When Al2Ag6Y in P4/mmm is calculated with r²SCAN, the field gradient Vzz (Y) is 4.04 ×10²¹ V/m², the field gradient's asymmetry (Y) is 0.00, the field gradient Vzz (Al) is -0.31 ×10²¹ V/m², the field gradient's asymmetry (Al) is 0.00, the quadrupole coupling size (Al) is 1.11 MHz and the highest NQR line (Al) is 0.332 MHz.

When UGa2InCl8 in P2/m is calculated with r2SCAN+rVV10 shifted to the HSE06 gap, the computed onset above band gap is 0.06 eV, the onset of direct absorption at 10 per μm is 1.87 eV, the direct absorption at 589 nm is 16 per μm and the efficiency of an ideal solar cell 0.5 μm thick by direct absorption is 27.7 %.

We ran r²SCAN on Pt5RhY2 in Pbam and found that its states at Fermi level with spin-orbit coupling is 0.89 per eV per atom and its cohesive energy with spin-orbit coupling is 5.83 eV/atom.

When PmNaTe2 in R-3m is calculated with r2SCAN+rVV10, the electron mass (in the ab plane) is 0.39 m_e and the electron mass (along c) is 0.57 m_e.

When GaNiCoHf in F-43m is calculated with r²SCAN, the electrons per atom (filled shells, Ga 4s) is 1.1, the band centre from the Fermi level (filled shells, Ga 4s) is -7.72 eV, the electrons per atom (filled shells, Ga 4p) is 2.7 and the band centre from the Fermi level (filled shells, Ga 4p) is -3.62 eV.

When Pt2Cu3Au in P4/mmm is calculated with r²SCAN, the mean Bader charge (Pt) is -0.43 e, the mean Bader charge (Cu) is 0.39 e and the mean Bader charge (Au) is -0.30 e.

We ran r2SCAN+rVV10 on AuSb5 in C2/m and found that its elastic constant (C46) is -0.6 GPa.

When Cd2Rb2Te2S in C2/m is calculated with r2SCAN+rVV10, the mean Bader basin volume (Rb) is 29.8 Å³, the mean Bader basin volume (Cd) is 22.7 Å³, the mean Bader basin volume (Te) is 50.7 Å³ and the mean Bader basin volume (S) is 34.1 Å³.

We ran HSE on WV2Te6 in C2/m and found that its computed band gap is 0.00 eV.

We ran r²SCAN on NbFeIr2 in P4/mmm and found that its bulk modulus is 266 GPa.

We ran r2SCAN+U+rVV10 on Cu2AsCl6 in C2/c and found that its computed band gap is 0.00 eV.

When In2MnTl2Cl6 in C2/m is calculated with r2SCAN+U+rVV10, the sizes of spin moments (with spin-orbit coupling, Mn) is 4.50 μB.

We ran HSE on Bi3O4F in C2 and found that its computed least direct gap is 3.63 eV, its computed band gap with spin-orbit coupling is 3.30 eV and its computed least direct gap with spin-orbit coupling is 3.33 eV.

When Mo2W4VNb in P-4m2 is calculated with r²SCAN, the states at Fermi level with spin-orbit coupling is 0.42 per eV per atom.

When Hf2Si in Pnma is calculated with r²SCAN, the mean Bader charge (Hf) is 0.90 e and the mean Bader charge (Si) is -1.79 e.

When PuRhGa in P-62m is calculated with r²SCAN, the nearest neighbours (Rh–Ga) is 2.61 Å and the nearest neighbours (Pu–Rh) is 2.89 Å.